Calculated properties

thiophene adsorbed on bare Si(100), with buckled dimers (p(2×2)), molecular adsorption, coverage 0.85 nm⁻²
functional: r2SCAN+rVV10
shortest bond from adsorbate C to surface Si: 1.95 Å
largest change in C-C bond length on adsorption: 0.194 Å
largest change in S-C bond length on adsorption: 0.126 Å
largest change in C-H bond length on adsorption: 0.013 Å

CH3NCH adsorbed on Co/Si-terminated CoSi2(110)
functional: rev-vdW-DF2
shortest bond from adsorbate C to surface Si: 1.86 Å
shortest bond from adsorbate N to surface Si: 1.86 Å
C-H bond length within the adsorbate: 1.10 Å
longest C-N bond length within the adsorbate: 1.47 Å